Calculated properties

missing O atom with 2 H atoms added, near the boundary of amorphous HfO$_{2}$ on amorphous Al$_{2}$O$_{3}$, a-Al$_{2}$O$_{3}$ side of interface 1, d = 0.1 Å | DFT-HSE06 (remark: one site in one model; the passivant doesn't stay bonded at the defect) | net spin moment (charge state +3): 1 μB | largest Hirshfeld spin of one atom, on Al (charge state +3): 0.37 μB